According to HSE, Ca2Nb2SnGe in Cmcm (-1% uniaxial strain along [010]) has a density of states within about 0.4 eV of the Fermi level of 0.525 states/eV per atom, an energy relative to the unstrained cell of 0.679 meV/atom and a uniaxial stress, positive in tension of -0.876 GPa.